r²SCAN predicts that Mg2AgBi intermetallic [P4/mmm, tetragonal] has a ratio of absorption cross-section to particle volume for a small sphere suspended in water at wavelengths of 400 to 700 nm of 15 μm²/μm³ and a ratio of absorption cross-section to particle volume for a small sphere suspended in water at wavelengths of 700 to 1350 nm of 4.6 μm²/μm³. r2SCAN+rVV10 gives Sr3AuSn3Bi2 intermetallic [P-62m, hexagonal] a ratio of absorption cross-section to particle volume for a small sphere suspended in water at wavelengths of 400 to 700 nm of 15 μm²/μm³ and a ratio of absorption cross-section to particle volume for a small sphere suspended in water at wavelengths of 700 to 1350 nm of 8.7 μm²/μm³.